GFN1-xTB (tight binding) run on Be2SeTe (I-42d) finished: shear modulus (VRH average) = 62.34 GPa, E_VRH = 150.3 GPa, second-order elastic constant C11 = 143.7 GPa, second-order elastic constant C12 = 56.82 GPa, second-order elastic constant C13 = 55.88 GPa, second-order elastic constant C33 = 142.0 GPa
r2SCAN meta-GGA run on GeSnO4 (Cmmm) finished: shear modulus (VRH average) = 118.9 GPa, E_VRH = 304.3 GPa, νH = 0.280, longitudinal acoustic velocity (polycrystalline average) = 7.680 km s⁻¹, isotropic aggregate VS = 4.246 km s⁻¹
GFN1-xTB (tight binding) run on Al2Ga2P3Sb (C2) finished: shear modulus (VRH average) = 34.46 GPa, E_VRH = 88.78 GPa, νH = 0.288, estimated Vickers hardness (empirical correlation) = 5.203 GPa, longitudinal acoustic velocity (polycrystalline average) = 5.586 km s⁻¹, isotropic aggregate VS = 3.046 km s⁻¹
optB88-vdW run on Cs2LiRhCl6 (P-3m1) finished: shear modulus (VRH average) = 10.09 GPa, E_VRH = 25.80 GPa, second-order elastic constant C11 = 37.26 GPa, second-order elastic constant C12 = 12.98 GPa, second-order elastic constant C13 = 7.55 GPa